rhombohedral PbSnTe2 (R-3m) by SCAN (remark: doubtful: it includes the strain energy of another functional's geometry) => enthalpy of formation -0.31 eV/atom
W4Mo3 (C2/m) by HSE06 (remark: doubtful: it includes the strain energy of another functional's geometry) => enthalpy of formation 0.00 eV/atom
monoclinic Hf2SnSe5Te (Cm) by r²SCAN+rVV10 (remark: doubtful: it includes the strain energy of another functional's geometry) => enthalpy of formation -1.08 eV/atom
monoclinic Sc5MoN6 (C2/m) by HSE06 (remark: doubtful: it includes the strain energy of another functional's geometry) => enthalpy of formation -1.76 eV/atom
Ru5Rh3Pt2 (P3m1) by PBEsol => enthalpy of formation 0.01 eV/atom
orthorhombic ScPtGaAl (Cmc21) by optB88-vdW (remark: doubtful: it includes the strain energy of another functional's geometry) => enthalpy of formation -0.94 eV/atom
tetragonal Tl2SnFCl5 (I4mm) by r²SCAN => enthalpy of formation -1.42 eV/atom
monoclinic Co4Ni4CuRu5 (Pm) by PBEsol => enthalpy of formation 0.19 eV/atom
BaY3Ru (Pmma) by BLYP (remark: doubtful: it includes the strain energy of another functional's geometry) => enthalpy of formation -0.28 eV/atom
IrPdSi2 (Pmc21) by optB88-vdW (remark: doubtful: it includes the strain energy of another functional's geometry) => enthalpy of formation -0.53 eV/atom
cubic ordered Pd3Al0.5In0.5 (Fm-3m) by SevenNet-0 (machine-learned potential) => enthalpy of formation -0.52 eV/atom
orthorhombic ZrIrCu (Cmcm) by r²SCAN => enthalpy of formation -0.65 eV/atom
Cs2LiAgBr4 (P4mm) by MACE-MPA-0 (machine-learned potential) => enthalpy of formation -1.51 eV/atom
hexagonal Zr6ZnSb2 (P-62m) by r²SCAN => enthalpy of formation -0.63 eV/atom
monoclinic Mg5HgO6 (C2/m) by LDA (remark: doubtful: it includes the strain energy of another functional's geometry) => enthalpy of formation -2.65 eV/atom
orthorhombic VFeMnGeN (Fmmm) by r²SCAN (remark: doubtful: it includes the strain energy of another functional's geometry) => enthalpy of formation -0.34 eV/atom